Crystal  Symmetry  Theory  Result
LaAuOS  Cmme  DFT (r2SCAN)  high-frequency edge of the phonon DOS 522 1/cm; highest Γ-point LO phonon wavenumber 522 1/cm; average phonon frequency 200 1/cm; Debye temperature θ<sub>D</sub> from the average phonon frequency 384 K; maximum phonon gap 35 1/cm; phonon zero-point energy E<sub>ZP</sub> 37.3 meV per atom
BaSi2O5  C2/c  DFT (r2SCAN)  high-frequency edge of the phonon DOS 1182 1/cm; average phonon frequency 473 1/cm; Debye temperature θ<sub>D</sub> from the average phonon frequency 907 K; maximum phonon gap 160 1/cm; phonon zero-point energy E<sub>ZP</sub> 88.0 meV per atom; specific heat capacity at constant volume c<sub>V</sub> (T = 298 K) 0.483 J g⁻¹ K⁻¹